We ran HSE on interstitial nitrogen in ZnGaInO<sub>4</sub> in P2/m (Ga and Zn ordered in rows, charge +1, spin 1, about Cs symmetry, nucleus: O with 1 N at 1.24 Å, 1 Ga at 2.11 Å and 1 In at 2.31 Å, 1.24 Å from the atom with the most spin) (remark: this charge is never the stable one) and found that its ¹⁷O A<sub>iso</sub> is -24.0 MHz, its b(¹⁷O) in A∥ = a + 2b is 25.5 MHz, its ¹⁷O NQCC is -6.72 MHz, its nuclear quadrupole coupling asymmetry η is 0.29, its Voronoi atomic spin population ρ is 0.548 electrons and its s-projected spin magnetization within the atom's PAW sphere is 0.008 electrons.
When an arsenic dopant on an oxygen site in α-Al<sub>2</sub>O<sub>3</sub> in R-3c (charge 0, spin 1/2, about C2 symmetry, nucleus: O with 4 Al at 1.86 to 2.05 Å, 2.74 Å from the atom with the most spin, mean of 2 alike) is calculated with PBEsol on HSE06 geometries, the ¹⁷O A<sub>iso</sub> is -11.2 MHz, the b(¹⁷O) in A∥ = a + 2b is -5.07 MHz, the ¹⁷O NQCC is 3.22 MHz and the Voronoi atomic spin population ρ is 0.035 electrons.
When a nitrogen dopant on an oxygen site in monoclinic ZrO<sub>2</sub> in P2<sub>1</sub>/c (charge +2, spin 1/2, on the O site with 3 Zr at a mean 2.09 Å, about C1 symmetry, nucleus: O with 3 Zr at 2.07 to 2.18 Å, 2.63 Å from the atom with the most spin) is calculated with DD-PBE0 on HSE06 geometries, the ¹⁷O A<sub>iso</sub> is -4.63 MHz, the b(¹⁷O) in A∥ = a + 2b is -4.90 MHz and the Voronoi atomic spin population ρ is 0.030 electrons.
When N on O's site next to interstitial Cu in α-quartz SiO2 in P3221 (charge -1, spin 1/2, about C1 symmetry, nucleus: O with 2 Si at 1.60 to 1.74 Å and 1 Cu at 2.36 Å, 2.36 Å from the atom with the most spin) is calculated with PBEsol on HSE06 geometries (remark: this charge is never the stable one), the ¹⁷O A<sub>iso</sub> is -148 MHz, the b(¹⁷O) in A∥ = a + 2b is -26.0 MHz, the ¹⁷O NQCC is -4.03 MHz and the Voronoi atomic spin population ρ is 0.171 electrons.
We ran DD-PBE0 on HSE06 geometries on a nickel dopant on an indium site in bixbyite In<sub>2</sub>O<sub>3</sub> (charge -1, spin 1, on the In site with 6 O at a mean 2.18 Å, about S6 symmetry, nucleus: O with 4 In at 2.13 to 2.23 Å, 4.55 Å from the atom with the most spin, mean of 6 alike) and found that its ¹⁷O A<sub>iso</sub> is -0.49 MHz, its b(¹⁷O) in A∥ = a + 2b is -0.20 MHz, its ¹⁷O NQCC is 1.52 MHz and its Voronoi atomic spin population ρ is 0.002 electrons.
When a nitrogen–nitrogen defect pair (N<sub>i</sub>–N<sub>i</sub>) in monoclinic HfO<sub>2</sub> (charge -1, spin 1/2, about Ci symmetry, nucleus: O with 4 Hf at 2.15 to 2.26 Å, 4.54 Å from the atom with the most spin, mean of 2 alike) is calculated with HSE, the ¹⁷O A<sub>iso</sub> is -2.54 MHz, the b(¹⁷O) in A∥ = a + 2b is -0.51 MHz, the ¹⁷O NQCC is -0.84 MHz, the nuclear quadrupole coupling asymmetry η is 0.86, the Voronoi atomic spin population ρ is 0.003 electrons and the local p-channel spin population (PAW-sphere projection) is 0.002 electrons.
We ran DD-PBE0 on HSE06 geometries on a vacant oxygen site in β-Ga<sub>2</sub>O<sub>3</sub> (charge +1, spin 1/2, on the O site with 3 Ga at a mean 1.91 Å, about Cs symmetry, nucleus: O with 3 Ga at 1.84 to 1.96 Å, 3.55 Å from the atom with the most spin, mean of 2 alike) (remark: this charge is never the stable one) and found that its ¹⁷O A<sub>iso</sub> is -11.1 MHz, its b(¹⁷O) in A∥ = a + 2b is -1.93 MHz, its ¹⁷O NQCC is 5.71 MHz and its Voronoi atomic spin population ρ is 0.015 electrons.
We ran PBEsol on HSE06 geometries on a vacant lanthanum site in hexagonal La<sub>2</sub>O<sub>3</sub> in P-3m1 (charge 0, spin 1/2, about C1 symmetry, nucleus: O with 1 O at 1.33 Å and 5 La at 2.78 to 2.91 Å, 1.33 Å from the atom with the most spin) (remark: a lower, rearranged state exists; the state is in doubt) and found that its ¹⁷O A<sub>iso</sub> is -13.8 MHz, its b(¹⁷O) in A∥ = a + 2b is -58.6 MHz and its Voronoi atomic spin population ρ is 0.350 electrons.
We ran DD-PBE0 on HSE06 geometries on a vacancy of Si in Si2N2O in Cmc21 (charge -1, spin 1/2, about C1 symmetry, nucleus: O with 2 Si at 1.63 Å, 2.59 Å from the atom with the most spin) (remark: this charge is never the stable one) and found that its ¹⁷O A<sub>iso</sub> is -10.6 MHz, its b(¹⁷O) in A∥ = a + 2b is -7.77 MHz, its ¹⁷O NQCC is -5.33 MHz and its Voronoi atomic spin population ρ is 0.041 electrons.
We ran DD-PBE0 on HSE06 geometries on a boron–oxygen defect pair (B<sub>Si</sub>–O<sub>N</sub>) in β-Si<sub>3</sub>N<sub>4</sub> (charge -1, spin 1/2, on the N site with 3 Si at a mean 1.74 Å, about C1 symmetry, nucleus: O with 2 Si at 1.63 to 1.64 Å, part of the defect, 2.71 Å from the atom with the most spin) (remark: this charge is never the stable one) and found that its ¹⁷O A<sub>iso</sub> is -7.48 MHz, its b(¹⁷O) in A∥ = a + 2b is -0.53 MHz, its ¹⁷O NQCC is -5.33 MHz and its Voronoi atomic spin population ρ is 0.007 electrons.
We ran DD-PBE0 on HSE06 geometries on a copper dopant on a titanium site in anatase TiO<sub>2</sub> (charge -2, spin 1/2, about C2v symmetry, nucleus: O with 2 Ti at 1.83 to 1.84 Å and 1 Cu at 2.24 Å, 2.24 Å from the atom with the most spin) and found that its ¹⁷O A<sub>iso</sub> is -4.45 MHz, its b(¹⁷O) in A∥ = a + 2b is -3.07 MHz, its ¹⁷O NQCC is 0.98 MHz and its Voronoi atomic spin population ρ is 0.012 electrons.
When an oxygen–zirconium divacancy (Va<sub>O</sub>–Va<sub>Zr</sub>) in ZrHfO<sub>4</sub> in Pc (polar orthorhombic phase, Hf and Zr in alternate (001) planes, charge -3, spin 1/2, on the O site with 1 Hf and 2 Zr at a mean 2.11 Å, about C1 symmetry, nucleus: O with 2 Hf at 2.13 to 2.22 Å and 2 Zr at 2.13 to 2.33 Å, 2.13 Å from the atom with the most spin) is calculated with r²SCAN on HSE06 geometries (remark: in a test radical the isotropic part was over 25% off the all-electron value), the ¹⁷O A<sub>iso</sub> is -19.4 MHz and the b(¹⁷O) in A∥ = a + 2b is -5.74 MHz.